{"formula": "ordered Hf0.5Ti0.5PtSe4", "sg": "C2", "case": "2D sheet, 1 monolayer", "xc": "rVV10", "remark": "doubtful: the result may have an error that comes from the set-up or the analysis", "electron affinity (EA) [eV]": 4.78}
{"formula": "Au2Cu4Sn5Bi", "sg": "P3m1", "case": "neutral Au vacancy (site 1 of 2), 36-atom cell, from the pure elements", "xc": "DFT-PBEsol", "formation enthalpy [eV]": 1.03}
{"formula": "WMnFeAl", "sg": "F-43m", "case": "(110) surface, 6.2 Å film", "xc": "PBEsol+DMFT", "largest screened d-shell local moment in the paramagnetic phase [μB]": 2.141, "highest instantaneous on-site magnetic moment of the d electrons [μB]": 2.744}
{"formula": "Y2CoZn", "sg": "Fm-3m", "xc": "MACE-MPA-0 (machine-learned potential)", "compression modulus [GPa]": 74}
{"formula": "CsIO3", "sg": "R3m", "case": "silicon replacing iodine, -1.6% equibiaxial strain parallel to (0001), Si doping level 25%", "xc": "TPSS", "total spin moment per cell [μB]": 1, "largest local magnetic moment (spin contribution) [μB]": 0.132}
{"formula": "strontium gallium nitride Sr3Ga3N5", "sg": "P-1", "xc": "DFT-HSE06", "theoretical largest spacing between adjacent energy levels near the Fermi level [eV]": 2.583, "theoretical energy separation between the highest filled and lowest empty states [eV]": 2.583}
{"formula": "MgMoPt6", "sg": "P4/mmm", "xc": "DFT-r2SCAN", "cell length a [Å]": 3.930, "cell parameter along the c axis [Å]": 7.878}
{"formula": "CoAsO4", "sg": "Imma", "xc": "DFT-PBEsol", "theoretical minimum direct band gap [eV]": 1.302}
{"formula": "GeBi2Te4", "sg": "R-3m", "case": "molybdenum replacing germanium, 1 of 4 replaced", "xc": "DFT-HSE06", "theoretical largest spacing between adjacent energy levels near the Fermi level [eV]": 0.887, "theoretical energy separation between the highest filled and lowest empty states [eV]": 0.000, "total spin moment per cell [μB]": 3.999, "largest local magnetic moment (spin contribution) [μB]": 2.676, "observed": "undoped GeBi2Te4 (R-3m): band gap 0.18 eV"}
{"formula": "Sc-Pt-Cu-Zn compound Sc4Pt2CuZn", "case": "(11-20)-oriented slab, roughly 9 Å in thickness, a {110} face of the cubic parent, outermost copper substituted with gold", "xc": "MVS", "WF [eV]": 3.75}
{"formula": "iridium tin sulfide IrSnS4", "sg": "C2/m", "case": "2D sheet, 1 monolayer", "xc": "r²SCAN+SOC", "WF [eV]": 6.45}
{"formula": "Ti-Cu compound Ti3Cu", "sg": "Pm-3m", "case": "vanadium replacing titanium, 1 of 24 replaced", "xc": "DFT-PBEsol", "near-Fermi-level density of states (DOS, window half-width ≈ 0.4 eV) [states/eV per atom]": 1.435}
{"formula": "Ta-Pd-Bi compound TaPd6Bi", "sg": "P4/mmm", "xc": "DFT-r2SCAN", "near-Fermi-level density of states (DOS, window half-width ≈ 0.4 eV) [states/eV per atom]": 0.519}
{"formula": "indium gallium aluminum nitride In3Ga2AlN6", "sg": "R3", "case": "silicon replacing gallium (site 1 of 2), 1 of 4 replaced", "xc": "SCAN+rVV10", "remark": "doubtful: it includes the strain energy of another functional's geometry", "substitutional energy [eV]": -0.17}
{"formula": "barium iridium oxide Ba2IrO4", "sg": "I4/mmm", "xc": "DFT-r2SCAN", "average volume per atom [Å3/atom]": 15.4}
{"formula": "Y-Rh-Zn compound YRhZn", "sg": "P31m", "case": "neutral rhodium antisite on the yttrium site, 27 atoms per supercell, pure elements as reference", "xc": "DFT (LDA)", "remark": "doubtful: it includes the strain energy of another functional's geometry", "formation enthalpy [eV]": 3.21}
{"formula": "Zn-Al compound Zn4Al3", "sg": "P63/m", "case": "neutral aluminum antisite on the zinc site (next to 3 Al and 9 Zn), periodic cell with 28 atoms", "xc": "DFT-HSE06", "near-Fermi-level density of states (DOS, window half-width ≈ 0.4 eV) [states/eV per atom]": 0.320}
{"formula": "Sc4PS2", "sg": "Cmcm", "xc": "MACE-MPA-0 (machine-learned potential)", "G_VRH [GPa]": 46.28, "E_Hill [GPa]": 120.5, "maximum zone-centre vibrational frequency of the computational cell [cm⁻¹]": 377.7, "ν_H": 0.302, "aggregate compressional wave velocity V_P [km s⁻¹]": 6.850, "transverse sound velocity v_t of the polycrystalline aggregate [km s⁻¹]": 3.647}
{"formula": "Nb4ZnC2P", "sg": "P-6m2", "case": "neutral niobium antisite on the zinc site, periodic cell with 32 atoms", "xc": "MS-B86bl", "near-Fermi-level density of states (DOS, window half-width ≈ 0.4 eV) [states/eV per atom]": 0.378}
{"formula": "LaH6P3O12", "sg": "P3", "case": "silicon replacing phosphorus, 1 of 9 replaced", "xc": "DFT-HSE06", "theoretical largest spacing between adjacent energy levels near the Fermi level [eV]": 5.121, "theoretical energy separation between the highest filled and lowest empty states [eV]": 2.087, "total spin moment per cell [μB]": 1, "largest local magnetic moment (spin contribution) [μB]": 0.443}
{"formula": "indium gallium tin oxide In2Ga2SnO8", "sg": "C2/m", "case": "neutral tin antisite on the indium site, 39 atoms per supercell, pure elements as reference", "xc": "DFT-r2SCAN", "formation enthalpy [eV]": 1.22}
{"formula": "zirconium sulfide ZrS2", "sg": "R-3m", "case": "2D sheet, 1 monolayer", "xc": "HSE06+D3", "effective mass of electrons [m_e]": 0.49}
{"formula": "MoO2Cl2", "sg": "Cc", "case": "2D sheet, 1 monolayer", "xc": "DFT (LDA)", "effective mass of electrons [m_e]": 0.97}
{"formula": "Rb2YScS4", "sg": "P-3m1", "case": "(11-20) surface, 7.8 Å film", "xc": "DFT-PBEsol", "electron affinity (EA) [eV]": 2.31}
{"formula": "Ag-Cu-Al compound Ag5Cu6Al", "sg": "Cm", "case": "neutral silver antisite on the copper site (site 1 of 6), periodic cell with 36 atoms", "xc": "DFT-PBEsol", "remark": "doubtful", "near-Fermi-level density of states (DOS, window half-width ≈ 0.4 eV) [states/eV per atom]": 0.278}
{"formula": "Mn2Co4AlGe", "sg": "R-3m", "case": "Cd substituting for Mn, 1 in 8", "xc": "DFT-PBEsol", "substitutional energy [eV]": 1.81}
{"formula": "Hf-Ag-Zn compound HfAgZn", "case": "(100)-oriented slab, thickness t ≈ 8 Å (ordered-cell indices), Au substitution at the outermost Ag sites", "xc": "DFT-PBEsol", "WF [eV]": 4.07}
{"formula": "Sn2SSe3", "sg": "P2/m", "case": "sheet, 2 layers", "xc": "PET-OMAD-S+D3(BJ) (machine-learned potential)", "cleaving energy [J/m²]": 0.62}
{"formula": "GaTaO4", "sg": "Pnc2", "case": "(110) surface, 8.5 Å film", "xc": "OFR2", "remark": "doubtful: it includes the strain energy of another functional's geometry", "surface energy [J/m²]": 1.46}
{"formula": "Mg-La-Pd-In compound Mg3La3Pd2In", "sg": "P-62m", "xc": "DFT-HSE06", "remark": "doubtful: it includes the strain energy of another functional's geometry", "ΔE_f [eV/atom]": -0.62}
{"formula": "La-Zn compound La8Zn", "sg": "I4/mmm", "case": "(110) slab, thickness t = 15.1 Å", "xc": "vdW-DF", "remark": "doubtful", "near-Fermi-level density of states (DOS, window half-width ≈ 0.2 eV) [states/eV per atom]": 1.369}
{"formula": "barium gold germanide BaAuGe", "sg": "P63/mmc", "xc": "DFT-HSE06", "near-Fermi-level density of states (DOS, window half-width ≈ 0.4 eV) [states/eV per atom]": 0.644}